DFT results

HSE06 predicts that trigonal SrTlO6Cl in P312 has a bulk modulus of 92 GPa.